DFT results

When the point defect Te$_{i}$ in Gd$_{3}$Y$_{13}$O$_{24}$ (space group No. 1) is calculated with r2SCAN meta-GGA, the relaxation volume Ω$_{rel}$ of an interstitial tellurium atom is 21.6 Å³ and the net cell magnetic moment change ΔM for one added Te atom is 0.00 Bohr magnetons.
We ran r2SCAN meta-GGA on CsNaSi2O5 (space group Pna21) and found that its depth of the in-gap state of the self-trapped hole is 2.65 eV and its STH binding energy is 1.213 eV.
We ran r2SCAN meta-GGA on a TiMoN$_{2}$(10$\bar{1}$2) slab (space group No. 187) and found that its specific surface energy is 2.6 J/m^2.
When MgHf$_{5}$N$_{6}$ (space group No. 12) is calculated with r2SCAN meta-GGA, the atomic volume is 11 Å³ per atom.
We ran r2SCAN meta-GGA on CaBi2O4 (space group C2/c) and found that its bulk modulus B$_{0}$ is 31 GPa.
When ZnTeO$_{4}$ (space group No. 13) is calculated with HSE06 with spin-orbit coupling, the ΔE$_{g}$ (smallest vertical gap minus band gap, HSE06 with SOC) is 0.32 eV and the SOC-induced band gap narrowing (HSE06) is -0.01 eV.
When Ag$_{2}$BiO$_{3}$ (space group No. 34) is calculated with r2SCAN meta-GGA, the bulk modulus B$_{0}$ is 109 GPa.
When Eu$_{5}$Ru$_{2}$O$_{12}$ (space group No. 12) is calculated with r2SCAN meta-GGA, the net magnetization is 0.0 Bohr magnetons per atom.
We ran HSE06 hybrid DFT on CuHg$_{2}$InS$_{4}$ (space group No. 31) and found that its HSE06 hole complexity factor is 1.0, its HSE06 hole effective mass along the lightest direction is 1.08 m0, its HSE06-calculated hole mass m$_{h}$ along the highest-mass direction is 1.50 m0, its minimum vertical separation between the two highest valence bands near the VBM (HSE06) is 0.03 eV, its assured hole Fermi surface complexity factor (HSE06) is 1.0 and its assured hole density-of-states effective mass (HSE06) is 1.29 m0.
We ran r2SCAN meta-GGA on a potassium tetrathioantimonate(110) slab (space group No. 217) and found that its specific surface energy is 0.3 J/m^2.
We ran r2SCAN meta-GGA on Gd$_{6}$FeBi$_{2}$ (space group No. 189) and found that its density is 8.99 g/cm^3, its energy relative to competing phases is -13 meV per atom, its cohesive energy is 4.26 eV per atom and its electronic DOS g(E$_{F}$) is 0.63 per eV per atom.
When Bi$_{2}$SnSe$_{4}$ (space group No. 166) is calculated with HSE06 hybrid DFT, the calculated lowest direct bandgap is 0.74 eV.